Compound	Symmetry	System	Functional	Result
Cd6TeSSe4	Cm	-	GLLB-SC	hole eff. mass (directional harmonic avg.) 0.310 mₑ
HfTiZr2Nb2N6	Amm2	-	revPBE	volume per atom 11 A^3/atom
WC-type niobium mononitride	-	(11-20) surface, 7.3 Å thick layer	PBE+SOC	density of states within about 0.2 eV of the Fermi energy 0.556 states/eV per atom
AgTaS3	Cmcm	neutral Ta vacancy, 30-atom cell	PBEsol	density of states within about 0.4 eV of the Fermi energy 0.323 states/eV per atom